Simulation summary

formula & space group & method & volume per atom [Å3/atom] \\
\hline
orthorhombic Fe2Cs7F11 & Cmmm & r2SCAN+U & 22.0 \\
orthorhombic Pt3Rb2Te4 & Fddd & r2SCAN+rVV10 & 31.0 \\
hexagonal VBaO3 & P6_3/mmc & r2SCAN+U & 13.8 \\
MgTi2Tc & Fm-3m & r2SCAN & 16.2 \\